Relaxed structures from a DFT study of interstitial O near the interface of amorphous HfO2 on amorphous InGaZnO4

They can include metastable forms and reference structures, such as a clean host or a free molecule. Learned potentials proposed many of the starting structures, and made any amorphous part.

A periodic cell (Ga20Hf40In20O161Zn20), relaxed in r2SCAN:
261
Lattice="11 0 0 0 11 0 0 0 26.3517" pbc="T T T"
O 7.874 1.039 0.06
O 6.052 8.396 0.108
In 1.726 9.314 0.232
O 4.377 5.706 0.443
O 5.183 0.089 0.467
Ga 0.877 4.345 0.713
O 3.438 8.266 0.676
In 9.532 2.167 0.885
O 10.382 5.601 0.888
Zn 5.239 2.025 0.996
O 0.212 7.968 1.122
O 7.63 9.778 1.538
Zn 6.987 7.509 1.594
O 7.188 5.435 1.686
In 4.844 9.571 1.821
In 1.889 1.052 1.901
In 9.703 9.571 1.857
O 0.752 10.302 1.851
O 0.763 2.854 1.983
O 1.847 5.376 1.986
Zn 7.272 0.603 2.061
O 3.665 2.165 2.193
Ga 9.001 5.521 2.238
In 3.643 6.608 2.211
O 8.793 7.465 2.308
O 6.627 2.431 2.358
Ga 0.659 6.781 2.477
O 9.261 0.868 2.642
O 9.229 3.672 2.64
O 5.367 7.755 2.784
O 3.21 10.461 2.83
Zn 2.951 3.783 2.893
Zn 6.189 4.22 2.884
O 1.989 7.838 3.141
O 5.851 10.871 3.393
O 4.513 4.89 3.464
O 10.466 5.943 3.644
Ga 1.627 9.633 3.575
Zn 4.241 0.955 3.712
Zn 8.149 2.462 3.846
In 0.108 3.857 3.784
O 10.34 9.311 3.927
O 1.233 0.651 4.088
O 7.676 5.998 4.526
In 9.133 7.62 4.517
In 10.204 0.398 4.588
O 1.997 4.013 4.583
In 5.803 7.194 4.75
Ga 6.847 10.395 4.834
O 3.687 6.838 4.95
O 6.786 3.27 5.046
O 7.299 8.667 4.989
O 8.182 0.686 5.225
O 10.194 2.661 5.192
O 3.754 1.768 5.387
O 2.097 9.476 5.43
In 3.657 4.819 5.542
Ga 7.277 4.82 5.887
In 2.034 0.667 6.083
Zn 5.443 2.179 6.08
Ga 3.015 8.042 6.116
O 5.98 0.115 6.314
O 5.649 5.61 6.313
O 9.918 7.557 6.472
O 10.988 10.771 6.49
O 4.77 8.495 6.715
Zn 0.399 8.831 6.77
Ga 10.623 3.105 6.933
Ga 7.739 0.98 7.082
O 0.064 4.819 7.418
O 8.352 4.897 7.382
O 1.828 7.486 7.389
Ga 4.889 10.168 7.47
O 0.996 1.977 7.6
O 3.267 4.531 7.561
Ga 9.738 6.145 7.593
O 6.469 2.247 7.737
O 9.193 2.18 7.743
Zn 5.595 6.982 7.709
O 3.163 10.787 7.71
Zn 1.729 5.662 8.057
O 8.483 10.608 8.066
In 10.417 0.438 8.422
O 7.248 7.246 8.66
In 7.84 3.463 8.936
O 0.611 9.597 8.854
O 5.795 10.43 9.017
Zn 1.98 2.38 9.173
Ga 4.186 4.58 9.234
O 4.538 6.485 9.234
In 7.568 9.177 9.221
O 10.27 6.761 9.311
Ga 2.39 10.079 9.253
Zn 5.522 1.423 9.44
O 3.898 2.73 9.565
O 6.097 4.49 9.962
O 3.636 8.971 9.998
O 2.419 5.463 10.052
Ga 10.9 8.401 10.089
O 2.108 0.552 10.286
O 7.216 1.983 10.347
O 10.109 0.958 10.397
O 9.174 4.005 10.457
Ga 3.168 7.199 10.502
In 6.333 6.605 10.554
O 9.256 9.097 10.617
Ga 9.665 5.739 10.746
O 1.238 2.91 10.926
O 6.474 8.751 11.034
O 1.404 7.929 11.068
Ga 4.943 9.851 11.111
O 4.986 0.684 11.219
In 8.326 0.517 11.308
Zn 0.633 0.458 11.534
In 3.351 1.871 11.58
Zn 6.536 3.386 11.618
Ga 1.772 4.541 11.607
O 8.203 6.441 11.583
O 4.516 6.786 11.846
O 0.065 5.318 11.868
O 3.511 3.968 12.103
In 10.226 3.207 12.184
O 0.203 9.853 12.536
In 8.588 8.435 12.584
O 4.308 9.446 12.812
O 8.571 1.935 12.924
Ga 4.413 5.31 12.91
Ga 1.057 8.262 12.965
O 7.84 10.428 12.979
O 10.953 1.475 13.117
O 7.129 2.192 13.107
O 6.13 4.614 13.088
O 2.735 1.038 13.369
O 2.037 6.633 13.419
O 10.385 7.453 13.391
Zn 5.574 8.275 13.527
O 1.182 3.885 13.55
Zn 7.803 5.698 13.634
O 7.233 7.541 13.832
O 9.45 4.509 13.88
Zn 10.355 10.715 13.975
Hf 0.191 5.676 14.118
Zn 3.306 10.307 14.168
Hf 1.441 2.105 14.472
Hf 7.342 0.85 14.67
O 4.226 5.478 14.749
O 1.849 8.823 14.704
O 5.543 2.197 15.164
Hf 2.973 7.108 15.272
O 4.709 8.171 15.335
O 8.994 10.805 15.324
Hf 5.653 4.177 15.385
O 0.675 0.287 15.517
O 7.367 5.075 15.563
O 8.364 2.261 15.761
O 1.617 5.636 15.811
O 6.053 10.759 15.79
O 2.844 2.583 15.899
O 0.035 2.749 15.895
O 10.159 5.951 15.894
Hf 9.165 4.184 16.135
O 3.306 10.675 16.075
Hf 9.966 1.105 16.55
Hf 4.468 1.211 16.59
Hf 1.303 9.708 16.723
Hf 5.82 8.97 16.817
O 7.494 7.967 16.943
O 2.381 7.832 17.134
O 10.78 8.219 17.113
O 5.421 4.293 17.336
Hf 0.554 6.365 17.419
Hf 1.743 3.319 17.509
O 10.871 4.292 17.643
O 10.468 10.566 17.811
O 8.298 4.592 17.92
O 5.061 7.37 17.946
O 5.841 1.45 18.064
Hf 9.029 8.713 18.14
Hf 6.739 6.068 18.166
O 9.32 1.938 18.293
O 3.461 2.263 18.3
O 2.228 10.243 18.368
O 2.094 5.123 18.548
O 5.072 9.903 18.538
O 7.936 10.357 18.541
O 1.013 1.942 18.679
Hf 3.519 8.475 19.03
Hf 5.218 3.202 19.157
O 8.107 7.158 19.219
Hf 9.794 3.745 19.281
O 10.572 6.113 19.306
Hf 9.667 0.388 19.635
Hf 2.544 0.815 19.711
O 5.832 5.273 19.721
O 1.653 7.756 19.706
Hf 6.297 0.227 19.752
O 9.972 8.929 19.969
O 6.834 2.492 20.177
O 4.552 1.245 20.394
Hf 1.366 5.746 20.364
O 8.612 4.755 20.522
O 0.504 0.15 20.624
O 2.981 9.905 20.631
O 0.397 4.015 20.709
O 4.251 7.578 20.675
O 9.673 2.177 20.756
O 4.156 3.808 20.791
O 8.1 0.137 20.909
Hf 9.249 6.657 20.914
Hf 0.778 9.103 21.053
O 2.256 1.986 21.395
O 5.977 9.898 21.457
Hf 4.663 5.697 21.594
Hf 7.531 3.529 21.746
O 0.147 7.001 21.752
Hf 0.36 2.228 21.867
O 7.908 7.806 21.867
O 2.533 5.9 21.98
Hf 4.118 2.314 22.322
O 6.504 5.189 22.292
Hf 4.174 9.203 22.265
Hf 7.893 9.758 22.393
O 2.072 8.66 22.613
O 10.071 9.535 22.571
O 4.017 0.206 22.845
O 6.153 2.406 22.882
O 8.945 5.606 22.857
O 5.084 7.369 23.102
O 4.146 4.274 23.214
O 8.708 2.876 23.265
Hf 1.527 6.931 23.447
O 0.6 0.804 23.451
O 0.398 3.388 23.515
Hf 7.242 6.707 23.563
O 8.508 0.101 24.01
O 7.253 8.745 24.119
O 3.258 2.107 24.299
Hf 9.687 4.406 24.349
Hf 10.393 10.407 24.372
O 3.952 9.252 24.518
O 6.115 0.289 24.565
Hf 7.303 1.976 24.58
O 0.088 6.008 24.603
O 2.95 6.322 24.703
Hf 4.117 0.229 24.87
O 5.888 5.821 24.892
O 0.603 8.619 24.889
Hf 1.196 2.055 24.997
Hf 4.003 4.337 25.179
O 8.485 6.335 25.26
Hf 4.576 7.404 25.323
O 8.242 3.585 25.625
O 5.572 3.054 25.727
Hf 7.267 10.011 25.788
O 10.785 0.803 25.919
O 10.748 3.341 25.924
Hf 10.152 7.266 25.87
O 9.295 9.244 25.91
O 2.261 3.681 26.009
O 2.374 0.379 26.113
Zn 6.863 4.822 26.242

A periodic cell (Ga20Hf40In20O161Zn20), relaxed in r2SCAN:
261
Lattice="11 0 0 0 11 0 0 0 26.3517" pbc="T T T"
O 7.873 1.037 0.059
O 6.051 8.395 0.108
In 1.724 9.312 0.231
O 4.376 5.704 0.443
O 5.181 0.087 0.467
Ga 0.876 4.343 0.713
O 3.437 8.264 0.676
In 9.53 2.166 0.884
O 10.381 5.599 0.887
Zn 5.238 2.023 0.995
O 0.211 7.966 1.122
O 7.629 9.776 1.537
Zn 6.986 7.507 1.594
O 7.187 5.433 1.686
In 4.843 9.569 1.82
In 1.888 1.05 1.9
In 9.701 9.569 1.857
O 0.751 10.3 1.85
O 0.762 2.853 1.983
O 1.845 5.375 1.986
Zn 7.271 0.602 2.061
O 3.664 2.163 2.193
Ga 8.999 5.52 2.237
In 3.642 6.606 2.21
O 8.792 7.463 2.308
O 6.626 2.43 2.357
Ga 0.658 6.779 2.476
O 9.261 0.867 2.641
O 9.227 3.67 2.64
O 5.367 7.753 2.784
O 3.209 10.46 2.829
Zn 2.95 3.781 2.892
Zn 6.188 4.218 2.884
O 1.988 7.836 3.14
O 5.85 10.869 3.392
O 4.512 4.888 3.464
O 10.465 5.941 3.644
Ga 1.626 9.631 3.575
Zn 4.24 0.954 3.711
Zn 8.148 2.461 3.845
In 0.107 3.856 3.783
O 10.338 9.31 3.926
O 1.232 0.649 4.088
O 7.674 5.997 4.526
In 9.132 7.618 4.516
In 10.202 0.397 4.588
O 1.996 4.012 4.582
In 5.802 7.193 4.75
Ga 6.846 10.393 4.833
O 3.686 6.837 4.95
O 6.785 3.269 5.045
O 7.298 8.665 4.988
O 8.181 0.685 5.225
O 10.194 2.659 5.191
O 3.753 1.767 5.387
O 2.096 9.475 5.429
In 3.656 4.817 5.542
Ga 7.276 4.818 5.886
In 2.033 0.665 6.082
Zn 5.442 2.177 6.079
Ga 3.014 8.04 6.115
O 5.979 0.113 6.314
O 5.648 5.608 6.312
O 9.917 7.555 6.472
O 10.987 10.769 6.49
O 4.769 8.493 6.715
Zn 0.398 8.83 6.769
Ga 10.622 3.103 6.932
Ga 7.738 0.979 7.082
O 0.062 4.817 7.418
O 8.351 4.896 7.381
O 1.826 7.485 7.388
Ga 4.888 10.166 7.469
O 0.995 1.975 7.599
O 3.266 4.529 7.561
Ga 9.736 6.144 7.593
O 6.468 2.246 7.737
O 9.192 2.179 7.742
Zn 5.594 6.981 7.708
O 3.162 10.785 7.71
Zn 1.728 5.661 8.056
O 8.482 10.607 8.065
In 10.415 0.436 8.422
O 7.247 7.245 8.66
In 7.839 3.462 8.935
O 0.61 9.595 8.853
O 5.794 10.429 9.017
Zn 1.978 2.378 9.172
Ga 4.184 4.578 9.234
O 4.537 6.484 9.234
In 7.567 9.175 9.22
O 10.269 6.76 9.311
Ga 2.389 10.078 9.252
Zn 5.52 1.421 9.44
O 3.897 2.728 9.565
O 6.095 4.488 9.961
O 3.635 8.969 9.998
O 2.418 5.462 10.052
Ga 10.899 8.4 10.088
O 2.107 0.551 10.285
O 7.215 1.981 10.346
O 10.107 0.957 10.397
O 9.172 4.004 10.457
Ga 3.167 7.197 10.502
In 6.332 6.604 10.553
O 9.254 9.096 10.616
Ga 9.664 5.738 10.746
O 1.237 2.909 10.925
O 6.473 8.75 11.034
O 1.403 7.927 11.068
Ga 4.942 9.85 11.111
O 4.986 0.683 11.219
In 8.324 0.516 11.307
Zn 0.631 0.457 11.534
In 3.35 1.87 11.58
Zn 6.535 3.384 11.617
Ga 1.771 4.54 11.607
O 8.201 6.44 11.583
O 4.515 6.785 11.846
O 0.063 5.316 11.868
O 3.51 3.966 12.103
In 10.225 3.205 12.184
O 0.202 9.851 12.535
In 8.587 8.434 12.584
O 4.306 9.445 12.812
O 8.57 1.933 12.924
Ga 4.412 5.309 12.909
Ga 1.056 8.26 12.964
O 7.837 10.427 12.978
O 10.952 1.474 13.117
O 7.128 2.19 13.107
O 6.129 4.612 13.087
O 2.734 1.037 13.368
O 2.036 6.631 13.418
O 10.384 7.451 13.391
O 1.181 3.884 13.55
Zn 5.572 8.273 13.526
Zn 7.802 5.696 13.633
O 7.232 7.539 13.832
O 9.449 4.507 13.88
Zn 10.355 10.713 13.975
Hf 0.189 5.675 14.117
Zn 3.305 10.306 14.168
Hf 1.44 2.104 14.472
Hf 7.341 0.848 14.669
O 4.225 5.476 14.748
O 1.848 8.822 14.703
O 5.542 2.195 15.163
Hf 2.972 7.106 15.271
O 4.708 8.169 15.335
O 8.993 10.803 15.323
Hf 5.652 4.175 15.384
O 0.674 0.285 15.517
O 7.366 5.073 15.563
O 8.363 2.259 15.76
O 1.616 5.635 15.81
O 6.053 10.757 15.789
O 2.843 2.582 15.899
O 0.034 2.748 15.895
O 10.158 5.949 15.893
Hf 9.164 4.182 16.134
O 3.305 10.673 16.075
Hf 9.964 1.103 16.549
Hf 4.467 1.209 16.589
Hf 1.302 9.706 16.722
Hf 5.819 8.969 16.817
O 7.493 7.965 16.943
O 2.38 7.831 17.134
O 10.779 8.217 17.113
O 5.42 4.292 17.336
Hf 0.553 6.364 17.418
Hf 1.742 3.317 17.509
O 10.87 4.29 17.643
O 10.467 10.564 17.811
O 8.297 4.59 17.92
O 5.06 7.368 17.946
O 5.84 1.448 18.063
Hf 9.027 8.711 18.14
Hf 6.738 6.067 18.166
O 9.32 1.937 18.292
O 3.46 2.261 18.3
O 2.227 10.242 18.367
O 2.093 5.122 18.547
O 5.071 9.902 18.538
O 7.935 10.356 18.541
O 1.012 1.941 18.679
Hf 3.518 8.473 19.029
Hf 5.217 3.2 19.156
O 8.105 7.156 19.218
Hf 9.793 3.743 19.281
O 10.571 6.111 19.306
Hf 9.666 0.386 19.634
Hf 2.544 0.813 19.71
O 5.831 5.271 19.72
O 1.652 7.754 19.706
Hf 6.296 0.226 19.751
O 9.971 8.927 19.968
O 6.833 2.49 20.176
O 4.551 1.244 20.394
Hf 1.365 5.744 20.363
O 8.611 4.754 20.521
O 0.503 0.148 20.623
O 2.981 9.903 20.631
O 0.397 4.013 20.709
O 4.25 7.576 20.674
O 9.672 2.175 20.756
O 4.155 3.806 20.791
O 8.099 0.135 20.908
Hf 9.248 6.655 20.913
Hf 0.776 9.101 21.053
O 2.256 1.984 21.394
O 5.976 9.896 21.457
Hf 4.662 5.696 21.594
Hf 7.53 3.527 21.746
O 0.146 6.999 21.752
Hf 0.36 2.226 21.867
O 7.907 7.804 21.866
O 2.533 5.898 21.98
Hf 4.117 2.313 22.321
O 6.503 5.187 22.291
Hf 4.173 9.201 22.264
Hf 7.892 9.756 22.393
O 2.071 8.659 22.612
O 10.07 9.533 22.57
O 4.016 0.204 22.845
O 6.152 2.404 22.882
O 8.944 5.604 22.856
O 5.083 7.368 23.102
O 4.145 4.272 23.213
O 8.706 2.874 23.265
Hf 1.526 6.93 23.446
O 0.599 0.803 23.451
O 0.397 3.387 23.515
Hf 7.242 6.705 23.563
O 8.507 0.099 24.01
O 7.252 8.744 24.119
O 3.257 2.105 24.299
Hf 9.686 4.404 24.349
Hf 10.393 10.405 24.372
O 3.951 9.25 24.518
O 6.114 0.288 24.565
Hf 7.302 1.975 24.579
O 0.087 6.006 24.603
O 2.949 6.32 24.703
Hf 4.116 0.227 24.87
O 5.887 5.819 24.892
O 0.602 8.617 24.888
Hf 1.195 2.053 24.997
Hf 4.002 4.335 25.179
O 8.485 6.333 25.26
Hf 4.575 7.402 25.322
O 8.241 3.583 25.626
O 5.571 3.052 25.726
Hf 7.266 10.009 25.788
O 10.784 0.801 25.919
O 10.747 3.339 25.924
Hf 10.151 7.264 25.869
O 9.294 9.242 25.909
O 2.26 3.679 26.009
O 2.373 0.378 26.112
Zn 6.861 4.819 26.242

A periodic cell (Ga20Hf40In20O161Zn20), relaxed in r2SCAN:
261
Lattice="11 0 0 0 11 0 0 0 26.3517" pbc="T T T"
O 7.869 1.042 0.059
O 6.051 8.4 0.111
In 1.727 9.318 0.23
O 4.376 5.71 0.445
O 5.184 0.088 0.463
Ga 0.878 4.349 0.716
O 3.437 8.268 0.678
In 9.524 2.174 0.883
O 10.384 5.606 0.888
Zn 5.244 2.024 0.995
O 0.215 7.973 1.121
O 7.631 9.78 1.539
Zn 6.989 7.513 1.596
O 7.189 5.439 1.688
In 4.845 9.572 1.819
O 0.753 10.306 1.848
In 1.89 1.053 1.902
In 9.704 9.581 1.855
O 0.773 2.86 1.987
O 1.848 5.381 1.987
Zn 7.275 0.605 2.064
O 3.669 2.16 2.191
Ga 9.002 5.524 2.237
In 3.644 6.609 2.218
O 8.798 7.469 2.303
O 6.637 2.433 2.35
Ga 0.659 6.785 2.475
O 9.267 0.868 2.64
O 9.234 3.674 2.637
O 5.369 7.757 2.785
O 3.21 10.458 2.829
Zn 2.95 3.78 2.883
Zn 6.195 4.217 2.882
O 1.988 7.841 3.143
O 5.851 10.873 3.389
O 4.516 4.88 3.458
O 10.468 5.944 3.643
Ga 1.624 9.634 3.577
Zn 4.237 0.951 3.712
Zn 8.161 2.461 3.845
In 0.112 3.86 3.785
O 10.346 9.313 3.924
O 1.239 0.643 4.093
O 7.68 5.998 4.52
In 9.136 7.622 4.509
In 10.209 0.396 4.594
O 2.002 4.005 4.578
In 5.805 7.195 4.75
Ga 6.852 10.393 4.825
O 3.687 6.826 4.934
O 6.789 3.267 5.038
O 7.305 8.665 4.982
O 8.186 0.682 5.222
O 10.189 2.651 5.179
O 3.754 1.76 5.39
O 2.097 9.468 5.434
In 3.664 4.808 5.534
Ga 7.281 4.817 5.876
In 2.041 0.652 6.092
Zn 5.452 2.165 6.065
Ga 3.012 8.024 6.104
O 5.986 0.104 6.307
O 5.656 5.608 6.308
O 9.927 7.554 6.461
O 10.992 10.776 6.501
O 4.773 8.475 6.696
Zn 0.404 8.834 6.767
Ga 10.621 3.08 6.923
Ga 7.753 0.966 7.083
O 0.087 4.796 7.364
O 8.362 4.89 7.37
O 1.83 7.465 7.379
Ga 4.907 10.143 7.46
O 0.994 1.966 7.601
O 3.283 4.529 7.555
Ga 9.769 6.119 7.552
O 6.471 2.233 7.724
O 9.197 2.169 7.747
Zn 5.6 6.978 7.706
O 3.187 10.777 7.718
Zn 1.738 5.644 8.048
O 8.512 10.596 8.056
In 10.428 0.431 8.459
O 7.251 7.24 8.661
O 0.633 9.576 8.833
In 7.828 3.466 8.924
O 5.833 10.385 8.996
Zn 1.976 2.374 9.166
Ga 4.199 4.563 9.23
O 4.553 6.474 9.238
In 7.617 9.166 9.223
O 10.337 6.7 9.268
Ga 2.406 10.072 9.259
Zn 5.51 1.395 9.394
O 3.889 2.718 9.549
O 6.095 4.463 9.973
Ga 10.952 8.343 10.044
O 3.646 8.944 9.998
O 2.442 5.436 10.058
O 2.04 0.54 10.266
O 7.213 1.972 10.303
O 10.083 0.964 10.444
O 9.236 3.965 10.399
In 6.358 6.584 10.538
Ga 3.189 7.169 10.509
O 9.315 9.004 10.574
Ga 9.706 5.704 10.703
O 1.247 2.893 10.936
O 4.89 0.634 11.107
O 1.43 7.901 11.068
O 6.53 8.763 11.059
Ga 4.958 9.812 11.096
In 8.288 0.585 11.38
O 8.228 6.369 11.542
Zn 0.606 0.429 11.585
In 3.313 1.845 11.557
Zn 6.491 3.258 11.642
Ga 1.798 4.522 11.621
O 0.085 5.292 11.853
O 4.562 6.744 11.857
In 10.232 3.19 12.128
O 3.533 3.928 12.107
In 8.62 8.355 12.524
O 0.256 9.855 12.604
O 6.651 1.567 12.831
O 4.354 9.443 12.818
Ga 4.485 5.242 12.896
O 8.08 2.102 13.03
Ga 1.062 8.244 12.967
O 8.232 10.393 13.024
O 6.178 4.471 13.112
O 10.76 1.488 13.157
O 2.621 0.979 13.306
O 2.044 6.607 13.418
O 10.401 7.409 13.369
O 1.187 3.837 13.541
Zn 5.57 8.212 13.528
Zn 7.831 5.63 13.598
O 7.237 7.472 13.763
O 9.472 4.459 13.854
Zn 10.145 10.665 13.932
Hf 0.212 5.639 14.102
Zn 3.282 10.284 14.137
Hf 1.375 2.046 14.469
Hf 7.298 0.918 14.743
O 4.262 5.478 14.722
O 1.866 8.79 14.709
O 5.572 2.234 15.238
Hf 2.98 7.087 15.271
O 4.72 8.15 15.341
Hf 5.673 4.209 15.429
O 8.887 10.815 15.444
O 0.602 0.256 15.497
O 7.39 5.095 15.556
O 8.346 2.302 15.797
O 1.637 5.605 15.819
O 5.994 10.769 15.794
O 2.803 2.537 15.871
O 0.023 2.745 15.912
O 10.179 5.95 15.865
O 3.261 10.681 16.042
Hf 9.176 4.199 16.151
Hf 9.944 1.097 16.575
Hf 4.437 1.201 16.6
Hf 1.301 9.709 16.702
Hf 5.817 8.972 16.821
O 7.497 7.982 16.946
O 2.378 7.823 17.133
O 10.775 8.224 17.107
O 5.425 4.341 17.369
Hf 0.558 6.372 17.413
Hf 1.728 3.324 17.484
O 10.862 4.306 17.643
O 10.46 10.571 17.839
O 8.3 4.614 17.927
O 5.064 7.385 17.961
O 5.826 1.462 18.066
Hf 9.031 8.736 18.14
Hf 6.739 6.088 18.199
O 9.314 1.949 18.315
O 3.452 2.279 18.283
O 2.225 10.259 18.351
O 2.088 5.126 18.544
O 5.054 9.923 18.527
O 7.924 10.37 18.559
O 1.007 1.96 18.676
Hf 3.509 8.488 19.03
Hf 5.206 3.212 19.164
O 8.11 7.181 19.227
Hf 9.796 3.759 19.292
O 10.574 6.123 19.305
Hf 9.656 0.4 19.655
Hf 2.53 0.826 19.707
O 5.832 5.291 19.749
O 1.648 7.767 19.705
Hf 6.289 0.24 19.753
O 9.967 8.935 19.977
O 6.824 2.503 20.178
O 4.537 1.259 20.389
Hf 1.368 5.754 20.359
O 8.607 4.771 20.525
O 0.5 0.163 20.627
O 2.969 9.916 20.627
O 0.394 4.028 20.715
O 4.242 7.592 20.677
O 9.665 2.194 20.773
O 4.146 3.819 20.794
O 8.087 0.156 20.924
Hf 9.252 6.673 20.918
Hf 0.774 9.113 21.055
O 2.25 1.996 21.395
O 5.969 9.905 21.452
Hf 4.661 5.709 21.604
Hf 7.529 3.536 21.749
O 0.148 7.012 21.754
Hf 0.358 2.241 21.876
O 7.904 7.814 21.871
O 2.531 5.909 21.98
Hf 4.112 2.323 22.323
O 6.503 5.191 22.305
Hf 4.168 9.209 22.263
Hf 7.884 9.766 22.398
O 2.069 8.669 22.614
O 10.065 9.545 22.571
O 4.011 0.212 22.843
O 6.149 2.412 22.88
O 8.948 5.617 22.86
O 5.081 7.375 23.101
O 4.143 4.281 23.216
O 8.701 2.888 23.274
Hf 1.525 6.939 23.448
O 0.596 0.813 23.454
O 0.396 3.398 23.522
Hf 7.243 6.712 23.566
O 8.504 0.107 24.013
O 7.247 8.751 24.122
O 3.254 2.112 24.299
Hf 9.684 4.415 24.356
Hf 10.389 10.414 24.374
O 3.95 9.257 24.518
O 6.112 0.295 24.56
Hf 7.296 1.984 24.582
O 0.087 6.016 24.605
O 2.949 6.328 24.704
Hf 4.115 0.234 24.868
O 5.887 5.829 24.895
O 0.601 8.626 24.888
Hf 1.194 2.06 25.002
Hf 4.002 4.343 25.183
O 8.485 6.336 25.264
Hf 4.574 7.409 25.325
O 8.241 3.588 25.635
O 5.571 3.056 25.725
Hf 7.262 10.018 25.79
O 10.781 0.808 25.922
O 10.747 3.346 25.928
Hf 10.151 7.274 25.872
O 9.292 9.249 25.91
O 2.26 3.686 26.012
O 2.373 0.385 26.112
Zn 6.862 4.829 26.244
